Simulation summary

Task: estimate the GGA-PBE result for a neutral As monovacancy (VAs) in orthorhombic InAs (indium arsenide) [Imm2, no. 44] (+2.25% biaxial strain in the (110) plane, 32-atom supercell).
Answer: average outward breathing displacement of the defect's nearest neighbours 0.037 angstrom and maximum displacement of a host atom from its unrelaxed position 0.547 angstrom

Task: estimate the r²SCAN result for a neutral Se monovacancy (VSe) (site 1 of 2) in trigonal Hg₆SSe₂Te₃ [P3m1, no. 156] (cell size N_atoms = 36).
Answer: average outward breathing displacement of the defect's nearest neighbours 0.016 angstrom and maximum displacement of a host atom from its unrelaxed position 1.949 angstrom

Task: estimate the rev-vdW-DF2 result for a neutral Cd-on-Pb antisite (CdPb) in monoclinic PbCdBr₄ [P2/m, no. 10] (cell size N_atoms = 24).
Answer: average outward breathing displacement of the defect's nearest neighbours -0.206 angstrom and maximum displacement of a host atom from its unrelaxed position 0.218 angstrom

Task: estimate the DFT-LDA result for a neutral Sn monovacancy (VSn) in cubic Ba₂TiSnO₆ [Fm3̄m, no. 225] (cell size N_atoms = 40).
Answer: average outward breathing displacement of the defect's nearest neighbours 0.095 angstrom and maximum displacement of a host atom from its unrelaxed position 0.126 angstrom

Task: estimate the GGA-PBE result for a neutral N vacancy in rock-salt HfN [Fm-3m] (32-atom cell).
Answer: average outward breathing displacement of the defect's nearest neighbours -0.013 angstrom and maximum displacement of a host atom from its unrelaxed position 0.028 angstrom

Q: What does GGA-PBEsol give for a neutral Mo-on-W antisite (MoW) in trigonal ordered W₀.₂₅Mo₀.₇₅N [P3̄m1, no. 164] (cell size N_atoms = 32)?
A: The average outward breathing displacement of the defect's nearest neighbours is 0.007 angstrom and the maximum displacement of a host atom from its unrelaxed position is 0.009 angstrom.

Q: What does GGA-PBE give for a neutral In-on-Li antisite (next to 4 In and 4 Li) in Li2PdIn [F-43m] (32-atom cell)?
A: The average outward breathing displacement of the defect's nearest neighbours is 0.087 angstrom and the maximum displacement of a host atom from its unrelaxed position is 0.100 angstrom.

Q: What does GGA-PBE give for a neutral O monovacancy (VO) (next to 3 Sn) in rhombohedral ordered Sn₀.₇₅Si₀.₂₅O₂ [R3̄, no. 148] (cell size N_atoms = 24)?
A: The average outward breathing displacement of the defect's nearest neighbours is -0.072 angstrom and the maximum displacement of a host atom from its unrelaxed position is 0.240 angstrom.